Calculations on ordered HfSn0.5Ge0.5O4 (space group Cmmm, orthorhombic) ((010)-plane biaxial strain: +1.5%) with rev-vdW-DF2 yield a hole effective mass mh* harmonically averaged over directions of 1.800 m_0.

Calculations on rutile GeO2 (space group P42/mnm) (+1% uniaxial strain along [100]) with LDA yield a strain energy of 0.446 meV atom⁻¹ and a uniaxial stress σ (positive in tension) of 1.669 GPa.

With WC, we obtain for Fe3O4 (iron(II,III) oxide) (space group Fd-3m, cubic) (at 8 GPa) a D(E) averaged from about 0.4 eV below to about 0.4 eV above EF of 0.449 states/eV per atom, a DOS spin polarization near EF of -66.62 % and a maximum spin magnetic moment on a single atom of 3.281 Bohr magnetons. Experimentally, Fe3O4 (Fd-3m) at ambient pressure has an ordered moment of 3.82 μB (single crystal, for Fe, 298 K, A (tetrahedral) site, 1.2% Ti, room temperature uncertain).

With GGA-PBEsol, we obtain for Ti6CN5 (space group P2/m) a D(E) averaged from about 0.4 eV below to about 0.4 eV above EF of 0.376 states/eV per atom.

With r2SCAN+rVV10, we obtain for Se (selenium) (space group C2/m, monoclinic) a calculated Eg of 0.0 eV. Experiment gives Se (P3121) a band gap of 1.86 eV.

With GGA-PBE, we obtain for TaVO5 (space group Pm, monoclinic) a ΔHf of -2.5 eV per atom.

Calculations on Y3Sc2In3N8 (space group Pm) (-1.5% uniaxial strain along [010]) with GGA-PBE yield a V/N of 16 A^3/atom.

With r²SCAN, we obtain for AlTaO4 (aluminum tantalate) (space group Cmc2_1, orthorhombic) a ΔHf of -3.0 eV per atom.

With GGA-PBEsol, we obtain for BaCaO2 (space group R-3m) a V/N of 24 A^3/atom.

With r²SCAN, we obtain for ordered Hg0.5Zn0.5S (space group Cm, monoclinic) ((010)-plane biaxial strain: +0.75%) a maximum first-shell S–neighbour separation r_max of 2.568 Å and a relative change in the (010) interplanar spacing of -0.765 %.

With r2SCAN+D3(BJ), we obtain for ordered WS0.75Se1.25 (space group P3m1, trigonal) (under uniaxial strain of +0.75% in the [0001] direction) a hole effective mass mh* harmonically averaged over directions of 0.829 m_0, a strain energy of 0.127 meV atom⁻¹ and a uniaxial stress σ (positive in tension) of 0.382 GPa.

With GGA-PBE, we obtain for Mo2Ru5Co (space group Amm2, orthorhombic) ((010)-plane biaxial strain: +1%) a D(E) averaged from about 0.2 eV below to about 0.2 eV above EF of 0.912 states/eV per atom, a strain energy of 4.624 meV atom⁻¹ and a direction-averaged in-plane stress σip (positive for tension) of 5.548 GPa.